Computed values

[r2SCAN meta-GGA] La2MgGeO6 [#9], species: CO2 H2O: exothermicity of the CO2 uptake reaction = 1.23 eV per molecule, gravimetric CO2 uptake in the first step = 9.3 %, exothermicity of the H2O uptake reaction = 0.80 eV per molecule, gravimetric H2O uptake in the first step = 8.2 %
[HSE06 hybrid DFT] Ba5Ta4O15 [#164]: exothermicity of the CO2 uptake reaction = 1.71 eV per molecule
[HSE06 hybrid DFT] orthorhombic perovskite BaCeO3 [#62]: exothermicity of the CO2 uptake reaction = 2.35 eV per molecule